First-principles data

Al$_2$GaSb$_3$ (P3m1), Hg$_{Al}$ defect (site 1 of 4), 6.25% Hg doping by r2SCAN (remark: doubtful: the moment doesn't fit the electron count, so bands are partly filled on this k-mesh) -> M$_{tot}$ per cell 0.556 μ_B, maximum spin magnetic moment on a single atom 0.065 μ_B
In$_6$SSe$_3$Te$_2$ (Cm) by PBE+D3(BJ) -> lattice parameter along the a axis 7.112 Å, unit-cell edge length b 12.31 Å, lattice constant c 8.782 Å, mass per unit volume 5.434 g/cc, average nearest-neighbor distance ⟨d$_{NN}$⟩ 2.657 Å, interaxial angle β in the conventional cell 105.4 degrees
Al$_3$Ni$_2$ (R-3m), Pd$_{Ni}$ defect, 12.5% Pd doping by PBE -> near-Fermi-level density of states (DOS, window half-width ≈ 0.4 eV) 0.672 states/eV per atom
ClCs$_2$F (R-3m), Sr$_{Cs}$ defect, 1 in every 14, with -1.2% equibiaxial strain parallel to (0001) in the ordered crystal's frame by PBEsol -> lattice parameter along the a axis 4.427 Å, lattice constant c 22.50 Å, average of the 6 shortest interatomic distances from the doping site 2.681 Å, per-atom volume change ΔV/V$_0$ -1.427 %
AlAsGaN (P3m1), neutral Al$_{Ga}$ defect, supercell size: 36 atoms by r2SCAN (remark: doubtful) -> near-Fermi-level density of states (DOS, window half-width ≈ 0.4 eV) 0.095 states/eV per atom
ordered GaAs$_{0.2}$Sb$_{0.8}$(100) (Imm2), 4.3 Å slab by PBE -> average nearest-neighbor distance ⟨d$_{NN}$⟩ 2.569 Å, vertical distance between the film's topmost and bottommost nuclei 2.955 Å, min. internuclear distance 2.439 Å
CGeSi$_4$(010) (Imm2), 5.4 Å slab by LDA -> near-Fermi-level density of states (DOS, window half-width ≈ 0.2 eV) 0.452 states/eV per atom
CoAlO3 (R-3), (11-20) surface, 7.2 Å film by PBE+U -> ionization potential (IP) 6.25 eV
2H-Si$_{0.5}$Ge$_{0.5}$(10-10), hydrogen-terminated film, 3.4 Å thick by GLLB-SC -> theoretical E$_g$ (direct) 2.542 eV
ordered In$_{0.5}$Ga$_{0.5}$N (Pmn2$_1$) by PET-OMat-S (machine-learned potential) -> V/N 13.8 Å^3/atom
ordered Ga$_{2.5}$Al$_{0.5}$N$_2$As (P3m1), neutral v$_{As}$ defect (next to 3 Al and 1 Ga), supercell size: 36 atoms by PBEsol -> theoretical gap between the highest occupied and lowest unoccupied levels 0.000 eV
ordered W$_{0.5}$Mo$_{0.5}$SeTe (Pm), Sb$_{Se}$ defect (site 3 of 4), 6.25% Sb doping by PBE+D3(BJ) -> lattice parameter along the a axis 6.115 Å, unit-cell edge length b 3.376 Å, lattice constant c 13.18 Å, average of the 3 shortest interatomic distances from the doping site 2.760 Å, per-atom volume change ΔV/V$_0$ -0.354 %
InSbTe$_3$ (R3m), free-standing 2D crystal, 3-layer stack by LDA (remark: doubtful) -> vacuum work function 5.16 eV
W3Mo (Immm), (010) surface, 6.7 Å film by PBEsol -> average nearest-neighbor distance ⟨d$_{NN}$⟩ 2.666 Å, vertical distance between the film's topmost and bottommost nuclei 4.307 Å, min. internuclear distance 2.664 Å
ordered Ge$_{0.2}$Si$_{0.8}$C (P3m1) by GFN1-xTB (tight binding) -> theoretical width of the largest electronic gap close to E$_F$ 2.152 eV, theoretical gap between the highest occupied and lowest unoccupied levels 2.152 eV
HgSe$_3$Zn$_2$(100) (Imm2), 4.1 Å slab by PBEsol -> average nearest-neighbor distance ⟨d$_{NN}$⟩ 2.406 Å, vertical distance between the film's topmost and bottommost nuclei 2.458 Å, min. internuclear distance 2.365 Å
ordered AlTa$_{0.25}$Nb$_{0.75}$O$_4$ (Immm), neutral v$_{Al}$ defect (site 2 of 2), supercell size: 24 atoms by LAK -> M$_{tot}$ per cell 3 μ_B, maximum spin magnetic moment on a single atom 0.476 μ_B
4H-SnS2 (P63mc), sheet, 3 layers by revPBE+D3(BJ) -> cleaving energy 0.59 J/m2
ordered GaAs$_{0.8}$Sb$_{0.2}$(100) (Imm2), 8.2 Å slab by PBEsol -> theoretical E$_g$ (direct) 0.887 eV
Al$_3$Cu$_2$(010) (C2/m), 4.4 Å slab by r2SCAN -> near-Fermi-level density of states (DOS, window half-width ≈ 0.2 eV) 0.366 states/eV per atom
Ca$_3$Cl$_2$Cu$_2$O$_4$(101) (I4/mmm), 3.8 Å slab by PBE -> vacuum work function 5.20 eV
CoNi$_3$Si$_8$ (Pm-3m) by PBEsol -> near-Fermi-level density of states (DOS, window half-width ≈ 0.4 eV) 0.209 states/eV per atom
Bi$_2$InS$_2$SbTe$_4$, free-standing 2D crystal by PBEsol (remark: doubtful) -> ionization potential (IP) 5.17 eV
HfGeO4 (Cmmm) by PBE (remark: doubtful) -> lattice parameter along the a axis 6.564 Å
NNaO$_2$ (Imm2), F$_{O}$ defect, 1-in-16 replacement by LDA (remark: doubtful: it includes the strain energy of another functional's geometry) -> substitutional energy 0.01 eV
ZrCoBi (F-43m), (110) surface, 11.0 Å film by PBE -> conduction band minimum below the vacuum level 3.84 eV
Sn2GeSi (P-4m2), neutral Si-on-Ge antisite, 32-atom cell, from the pure elements by PBE (remark: doubtful: it includes the strain energy of another functional's geometry) -> defect formation energy 0.20 eV
AlAsGa$_2$Sb$_2$ (Cm) by PET-OMAD-S (machine-learned potential) -> heat of formation -0.18 eV per atom
ordered MoS$_{1.5}$Te$_{0.5}$ (P3m1), neutral v$_{S}$ defect (site 3 of 3), supercell size: 24 atoms by r2SCANh -> theoretical width of the largest electronic gap close to E$_F$ 0.262 eV, theoretical gap between the highest occupied and lowest unoccupied levels 0.262 eV
B$_4$Co$_2$Mo, (001)-oriented film, approximately 12 Å thick by PBEsol -> near-Fermi-level density of states (DOS, window half-width ≈ 0.2 eV) 0.405 states/eV per atom
HfPtS$_2$Se$_2$ (Pm), free-standing 2D crystal, 1-layer by LDA -> directional harmonic mean hole mass ⟨1/m$_h$*⟩⁻¹ 0.283 m₀
SnGeO4 (Pnc2), neutral O vacancy (next to 1 Ge and 2 Sn), 24-atom cell, from the pure elements by PBEsol -> defect formation energy 3.77 eV